We ran RPBE//rev-vdW-DF2 on the reaction MoBr* → Mo* + Br* on Si-terminated tetragonal MoSi2(112) precovered with 12.1 O per nm² (1.24 nm² cell) (remark: this method puts whole depositions too far uphill; the surface itself rearranges; the layer rearranges into a higher form than its reference, and a lower one may exist; an adsorbed atom has sunk below the surface; the layer has a lower arrangement that the search missed; may include a further rebuilding of the surface) and found that its reaction energy (each species adsorbed separately) is -0.35 eV. We ran LAK on r2SCAN geometries on an O atom (bonded to 1 In and 2 Ga at 1.87 to 2.15 Å) in non-crystalline In–Ga–Zn oxide with [In]:[Ga]:[Zn] = 2:1:1 (pristine, quenched model 7) (remark: such values missed their lab check; a learned potential made the glass) and found that its quadrupole coupling C_Q of ¹⁷O is 5.76 MHz. When an O atom (neighbours Ga at 1.83 Å (which has 3 O), In at 2.13 Å (5 O), In at 2.15 Å (6 O); 2.91 Å from the defect) at an O vacancy (charge +1; the missing O was bonded to 2 Ga and 1 Zn; nearest metals Ga at 1.7 Å, Ga at 1.9 Å, Zn at 2.3 Å, Ga at 3.6 Å and In at 3.8 Å) in low-density amorphous structure of InGaZnO₄ at 4.75 grams per cubic centimetre is calculated with HSE06 on r2SCAN geometries (remark: not checked against measurements; a learned potential made the glass; this form is never the stable one in HSE06), the isotropic ¹⁷O hyperfine coupling is -36.1 MHz, the principal ¹⁷O hyperfine value (smallest in size) is -23.3 MHz, the principal ¹⁷O hyperfine value (middle in size) is -23.4 MHz and the principal ¹⁷O hyperfine value (largest in size) is -61.5 MHz. We ran HSE06 on a Ga_{C} center in 4H-SiC (4H structure, defect on C_h with net charge +1 and 2 unpaired electrons) (remark: its small supercell probably lowers the symmetry; from a small supercell, whose images affect the defect strongly) and found that its on-site force constant of Ga (softest direction) is 14.5 eV/Å², its on-site force constant of Ga (intermediate direction) is 14.7 eV/Å² and its on-site force constant of Ga (stiffest direction) is 24.6 eV/Å². When Li migration by the vacancy mechanism in TiN [Fm-3m] (on Ti's site, paired with a vacancy of Ti) is calculated with optB86b-vdW on r2SCAN geometries (remark: the same calculation in r2SCAN missed its lab check), the activation energy of diffusion at a fixed vacancy concentration is 3.40 eV. We ran HSE06 on r2SCAN+rVV10 geometries on a freestanding (111)-oriented HfO₂ thin film 4 cation layers thick, cut from the ferroelectric orthorhombic Pca2_1 phase (polar axis along c, clean surfaces) (remark: this method missed its lab check; the k-mesh can miss a band edge) and found that its ionisation energy (from the bulk band edge, polarization's positive face) is 7.18 eV and its ionisation energy (from the bulk band edge, polarization's negative face) is 9.05 eV. When the reaction CCHCHCHCCHO* + O* → CCCHCHCCHO* + OH* on the Mo(111) surface is calculated with rev-vdW-DF2, the C-H distance in the transition state (breaking bond) is 1.48 Å, the H-O distance in the transition state (forming bond) is 1.33 Å, the magnitude of the transition state's imaginary frequency (rigid slab) is 1549 cm-1, the net Bader charge on the adsorbate in the transition state is -3.28 e and the zero-point correction to the forward barrier is -0.13 eV. When a C atom (bonded to H, 2 C and Mg; one of 3 alike) of intact adsorbed MgCp2 on adsorbate-free CoSi₂(111) cut to expose an intact Si-Co-Si sandwich layer (coverage = 0.91/nm2) is calculated with r2SCAN ΔSCF on r2SCAN+rVV10 geometries (remark: its lab check passed, but had no case like this; partly dissociated, with a bond stretched by over 18%), the core-level C 1s binding energy (from the Fermi level, calibrated to one measured line) is 284.57 eV. We ran rev-vdW-DF2//r2SCAN+rVV10 on the reaction SiCl4(g) + H* → SiCl3* + HCl(g) (exchange with a surface group; the two bonds swap partners) at a surface Si atom at a step's edge on H-terminated Si(001)-(2×1) with nonrebonded SB steps (cell cross-section 4.73 nm² parallel to the surface) (remark: not checked against measurements) and found that its adsorption energy before reaction (negative if bound) is -0.32 eV, its reaction energy (from the separated reactants to the separated products) is 0.77 eV, its reaction energy (from the separated reactants to the adsorbed products, before desorption) is 0.58 eV and its desorption energy of the gaseous product is 0.19 eV. When the Ru-F pair (Ru on Al's site and F off-centre on a vacant Al site) in Al [Fm-3m] (108-site supercell, 3.37 Å apart, on lattice sites 3.99 Å apart, sharing 2 host neighbours, F beside 3 Al) is calculated with r2SCAN, the shortest F-Al distance is 1.93 Å and the displacement of F off the lattice site is 1.53 Å. We ran r2SCAN on HSE06 geometries on a V_{N}-V_{Ga} pair in hexagonal GaN (charge +2, spin 1, about Cs symmetry, nucleus: Ga with 4 N at 1.93 to 1.94 Å, 1.93 Å from the atom with the most spin, mean of 2 alike) (remark: the sign means little, as η is near 1) and found that its quadrupole coupling eQVzz/h of ⁶⁹Ga is -5.43 MHz. We ran r2SCAN on r2SCAN+rVV10 geometries on a Cl atom (bonded to Si, and to Ru of the surface) of intact adsorbed SiMe3Cl on Ru(0001)-(2×2) with 0.25 ML of O in hcp sites (coverage = 0.99/nm2) (remark: at best metastable, as a reacted form is lower) and found that its Bader charge of Cl (ground state) is -0.72 e, its Bader charge of Cl (with the core hole, counting its charge) is -0.10 e and its adsorbate's gain of Bader electrons with the core hole (which overstates the charge transfer) is 0.34. When Hf(NEtMe)4 adsorbed on hydroxylated α-Al2O3(0001), with 15.3 bridging OH per nm² (molecularly adsorbed at 0.73 per nm²) is calculated with RPBE-D3//r2SCAN+rVV10 (remark: not checked against measurements), the adsorption energy (negative if bound) is -1.19 eV. We ran transition-state theory on r2SCAN+rVV10 on RuO4 adsorbed on a full inhibitor layer of butanal (bound by butanal → C4H8O*; 0.9 per nm²) on a-Si₃N₄ slab terminated by NH₂ (4.3 nm⁻²) and NH (4.3 nm⁻²) (1.16 nm² supercell, gas pressure 10 Pa) (remark: not checked against measurements; one patch of a glass that a learned potential made; the slab has a lower form; with estimated vibrations) and found that its log10 of the equilibrium fractional coverage by the intact molecule, ignoring reactions (250 °C) is -4.6. When diffusion of interstitial P in B1 MgO (path: the lowest for long-range travel, charge +3) is calculated with HSE06 (remark: a rival form or path lies close; not checked against measurements), the migration volume (positive if pressure raises the barrier) is 3.9 Å³, the slope of the migration barrier with tensile biaxial strain in the (001) plane (minimum over orientations) is -157 meV/%, the slope of the migration barrier with tensile biaxial strain in the (001) plane (maximum over orientations) is -6 meV/%, the slope of the migration barrier with tensile strain under uniaxial stress along [110] (minimum over orientations) is -124 meV/% and the slope of the migration barrier with tensile strain under uniaxial stress along [110] (maximum over orientations) is 55 meV/%. When the reaction HF(g) → HF(surface, split or whole) on hydroxylated rutile SnO2(110), with 4.7 terminal OH and 4.7 bridging OH per nm², after adsorbing 4.7 HF per nm² (simulation cell with a 1.29 nm² cross-section parallel to the surface) is calculated with HSE06//r2SCAN+rVV10 (remark: not checked against measurements; sensitive to the slab's thickness), the mean reaction energy (from zero up to this coverage) is -0.96 eV and the mean reaction energy (from 3.1 per nm² up to this coverage) is -1.02 eV.